First-principles data

vdW-DF2 predicts that the Mg_Be^0 defect in As4BeMgSi2 (space group I-4) (64-atom cell, chemical potentials of the pure elements) (remark: doubtful: it includes the strain energy of another functional's geometry) has a formation energy of -0.08 eV.
DFT (r2SCAN) gives the V_Ag^0 defect (site 2 of 2) in AgS2 (space group Cc) (supercell size: 36 atoms, chemical potential limit: S-rich) a formation energy of 1.04 eV.
DFT-PBEsol predicts that the V_Pd^0 defect in a sheet of GePdSe4 (36-atom cell, chemical potentials of the pure elements) has a formation energy of 4.18 eV.
optB88-vdW gives the H_i^0 defect in Ge3Pt4SiY2 (space group P-4m2) (30-atom cell, chemical potentials of the pure elements) (remark: doubtful: it includes the strain energy of another functional's geometry) a formation energy of 0.37 eV.
DFT-PBEsol gives the V_Ti^0 defect (14-fold site) in AlFe5Ti4 (space group P4/mmm) (40-atom cell, chemical potentials of the pure elements) a formation energy of 5.02 eV.
PET-OMat-S (machine-learned potential) predicts that a neutral Sn vacancy (site 1 of 3) in La2Ni3IrSn4 (space group P-4m2) (30-atom cell, from the pure elements) has a formation energy of 2.21 eV.
DFT (LDA) gives the V_Cd^0 defect (next to 1 Se and 3 Te) in Cd3SeTe3Zn (space group Pm) (32-atom cell, chemical potentials of the pure elements) (remark: doubtful: it includes the strain energy of another functional's geometry) a formation energy of 2.48 eV.
hybrid DFT (HSE06) gives the C_i^0 defect in Cu2ScZn10 (space group P-1) (26-atom cell, chemical potentials of the pure elements) (remark: doubtful: it includes the strain energy of another functional's geometry) a formation energy of 2.24 eV.
DFT (LDA) predicts that a neutral Al vacancy in Ga3AlP2Sb2 (space group Amm2) (32-atom cell, from the pure elements) (remark: doubtful: it includes the strain energy of another functional's geometry) has a formation energy of 2.64 eV.
BEEF-vdW gives the V_S^0 defect (site 2 of 2) in Mg3S2Se (space group Cc) (48-atom cell, chemical potentials of the pure elements) a formation energy of 4.52 eV.
DFT (LDA) predicts that the V_O^0 defect in O6SbSr2Tl (space group R-3) (30-atom cell, chemical potentials of the pure elements) (remark: doubtful: it includes the strain energy of another functional's geometry) has a formation energy of 3.04 eV.
DFT-PBEsol predicts that the V_Hf^0 defect in HfScZr6 (space group Amm2) (32-atom cell, chemical potentials of the pure elements) has a formation energy of 2.50 eV.
AM05 gives the V_H^0 defect in H4PtSr (space group Immm) (36-atom cell, chemical potentials of the pure elements) (remark: doubtful: it includes the strain energy of another functional's geometry) a formation energy of 1.52 eV.
hybrid DFT (HSE06) predicts that a neutral Pt-on-Co antisite in Fe3Co4Pt (space group I4/mmm) (32-atom cell, from the pure elements) (remark: doubtful: it includes the strain energy of another functional's geometry) has a formation energy of -0.01 eV.
hybrid DFT (HSE06) gives a neutral N interstitial in Ti3TaAl2N2 (space group P3m1) (32-atom cell, from the pure elements) (remark: doubtful: it includes the strain energy of another functional's geometry) a formation energy of -0.91 eV.
r2SCAN+SOC gives the V_Hf^0 defect (11-fold site) in Bi2GaHf6 (space group P-62m) (27-atom cell, chemical potentials of the pure elements) (remark: doubtful: it includes the strain energy of another functional's geometry) a formation energy of 1.86 eV.
hybrid DFT (HSE06) gives the V_C^0 defect in CGe3Si2 (space group P3m1) (24-atom cell, chemical potentials of the pure elements) (remark: doubtful: it includes the strain energy of another functional's geometry) a formation energy of -1.89 eV.
DFT-PBEsol gives the S_i^0 defect in SSiY2 (space group I41/amd) (32-atom cell, chemical potentials of the pure elements) a formation energy of 0.26 eV.
rSCAN predicts that a neutral H interstitial in Hf6CN (space group P-31c) (32-atom cell, from the pure elements) (remark: doubtful: it includes the strain energy of another functional's geometry) has a formation energy of -0.77 eV.
DFT (r2SCAN) predicts that the V_W^0 defect (site 4 of 6) in HfTiW14 (space group Cmmm) (32-atom cell, chemical potentials of the pure elements) has a formation energy of 4.09 eV.
PET-OMAD-S (machine-learned potential) gives the V_Pt^0 defect (next to 6 Al, 2 Pt, 2 Ta and 2 Ti) in Al4Pt2TaTi (space group Pmm2) (32-atom cell, chemical potentials of the pure elements) a formation energy of 3.02 eV.
PET-OMat-S+D3(BJ) (machine-learned potential) gives the H_i^0 defect in AlInO3 (space group R3) (40-atom cell, chemical potentials of the pure elements) a formation energy of 0.38 eV.
DFT (r2SCAN) gives a neutral Zn vacancy in YIrZn4 (space group F-43m) (24-atom cell, from the pure elements) a formation energy of 1.55 eV.
MACE-MPA-0 (machine-learned potential) predicts that a neutral Hg vacancy (next to 3 Se and 1 Te) in HgZnSeTe (space group R3m) (32-atom cell, from the pure elements) has a formation energy of 0.77 eV.